DFT results

r2SCAN gives a Zn atom (bonded to 4 O; 2.86 Å from the defect) at interstitial H (charge -1; as H on metal; nearest metals Zn at 1.6 Å, Zn at 1.7 Å, Zn at 2.5 Å, Zn at 2.9 Å and Zn at 3.1 Å) in amorphous InGaZnO4 of low density (5.53 g/cm³) (remark: such values missed their lab check; a learned potential made the glass; usually not the lowest form at this charge; includes a lasting rearrangement of the glass) a quadrupole coupling C_Q of ⁶⁷Zn of 19.7 MHz and a field-gradient asymmetry η of 0.59.